Calculated properties

According to rVV10, an isolated sheet of V$_{2}$CrS$_{6}$ (C2/m, No. 12) (2L) has a density of states within about 0.2 eV of the Fermi level of 0.508 states/eV per atom, a spin polarisation near the Fermi level of -40.86 % and a largest spin moment on one atom of 2.038 μB.

According to DFT (r2SCAN), the (010) La$_{2}$PtSn$_{2}$ surface (C2/m, No. 12) (4.6 Å thick) has a density of states within about 0.2 eV of the Fermi level of 0.654 states/eV per atom.

At the rev-vdW-DF2 level, MgRu$_{2}$Al$_{3}$ (P4/mmm, No. 123) shows a density of states within about 0.2 eV of the Fermi level of 0.218 states/eV per atom.

According to HISS, the (110) Y$_{3}$Cu$_{4}$Si$_{2}$ surface (C2/m, No. 12) (7.6 Å thick) has a density of states within about 0.2 eV of the Fermi level of 0.400 states/eV per atom.

At the hybrid DFT (HSE06) level, BaIr$_{2}$BAs (I4mm, No. 107) shows a density of states within about 0.2 eV of the Fermi level of 0.219 states/eV per atom.

According to r²SCAN+rVV10, Hf3Zn2In (P4/mmm) has a density of states within about 0.2 eV of the Fermi level of 0.715 states/eV per atom.

According to DFT-PBEsol, SnSi$_{3}$CGe$_{3}$ (Amm2, No. 38) has a density of states within about 0.2 eV of the Fermi level of 0.247 states/eV per atom.

According to DFT-PBEsol, the (10-10) surface of SrPtIn (P-62m) (19.7 Å film) has a density of states within about 0.2 eV of the Fermi level of 0.547 states/eV per atom.